Calculated properties

## Cu2C2N3H2Cl2 (space group Imma)
r2SCAN results
lightness in the CIE L*a*b* color space: 37
a* value: -1
colour coordinate b*: -5
chroma (C*ab): 5

## FeAm3O6 (space group Cmc2_1)
r2SCAN+U results
distance to the convex hull: 7 meV atom⁻¹
crystal density: 10.12 g/cm³
energy of formation including the spin-orbit interaction: -2.983 eV per atom

## YMgCrS4 (space group Imma)
r2SCAN results
elastic stiffness C11: 116 GPa
elastic stiffness C12: 38.6 GPa
elastic stiffness C13: 55.3 GPa
elastic stiffness C22: 120 GPa
elastic stiffness C23: 60.7 GPa
elastic stiffness C33: 99.9 GPa

## Ba2Rh4Sb3As (space group P-4m2)
r2SCAN results
crystal density: 8.31 g/cm³